Mg-Ta co-doped wurtzite GaN with 25% Mg and 12.5% Ta on the cation sites (zero stress, single Ga30Mg12Ta6N48 SQS, homogeneous polarization switching via the nonpolar h-BN-like phase) was studied in DFT (LDA) (remark: the same calculation in r2SCAN+rVV10 missed its lab check; real films switch at far lower fields), where its intrinsic switching field from the maximum slope of the energy path, forward equals 20.8 MV/cm and its intrinsic coercive field for backward switching, from the steepest slope of the energy path equals 20.0 MV/cm.

Within DFT (PBEsol), wurtzite GaN with Y on 33.3% of the cation sites ((0001) film at +2% biaxial strain, one quasi-random Ga32Y16N48 cell, uniform polarization reversal through the layered hexagonal structure) (remark: the same calculation in r2SCAN+rVV10 missed its lab check; real films switch at far lower fields) is found to have an intrinsic switching field from the maximum slope of the energy path, forward of 21.5 MV/cm and an intrinsic coercive field for backward switching, from the steepest slope of the energy path of 21.6 MV/cm.

Ca-Ta co-doped wurtzite AlN with 8.33% Ca and 4.17% Ta on the cation sites (zero stress, single Al42Ca4Ta2N48 SQS, homogeneous polarization switching via the nonpolar h-BN-like phase) was studied in DFT (PBEsol) (remark: the same calculation in r2SCAN+rVV10 missed its lab check; real films switch at far lower fields), where its intrinsic switching field from the maximum slope of the energy path, forward equals 20.7 MV/cm and its intrinsic coercive field for backward switching, from the steepest slope of the energy path equals 21.0 MV/cm.

polar orthorhombic (Pca21) ZrO2 with Y on 6.25% of the cation sites, Si on 3.12% of the cation sites and compensating vacancies on 1.56% of the O sites (stress-free, one quasi-random Zr29Y2SiO63 cell, uniform polarization reversal through the tetragonal structure) was studied in r2SCAN+rVV10 (remark: this method missed its lab check; real films switch at far lower fields), where its intrinsic switching field from the maximum slope of the energy path, forward equals 13.8 MV/cm and its intrinsic coercive field for backward switching, from the steepest slope of the energy path equals 11.0 MV/cm.